Crystal & Space group & Case & Functional & Remark & Result \\
\hline
4H-SiC & #186 & complex formed by Mg on the Si site and a Si-on-C antisite, hexagonal (h) Si site and quasicubic (k) C site, spin moment 2 μB (q = +2) and 1 μB (q = +1), metastable at q = +2 & HISS & it has rearranged away from the named sites; one charge is never the lowest (negative U); such values missed their lab check & free-to-bound emission linewidth at 0 K (electron capture in charge state +2) 0.41 eV \\
Si-I & - & complex formed by a substitutional B atom and a substitutional S atom, N↑ − N↓ equivalent to 0 μB at q = +1 and 1 μB at q = 0 & HSE06 & such values missed their lab check & free-to-bound emission linewidth at 0 K (electron capture in charge state +1) 0.07 eV; full width at half maximum of the emission band at 0 K for hole capture at charge 0 0.09 eV \\
baddeleyite-type HfO$_2$ & - & complex formed by Zr on the Hf site and Zr on the Hf site, N↑ − N↓ equivalent to 0 μB at q = 0 and 1 μB at q = -1 & HSE06 & the host also self-traps holes; such values missed their lab check & full width at half maximum of the emission band at 0 K for hole capture at charge -1 0.53 eV \\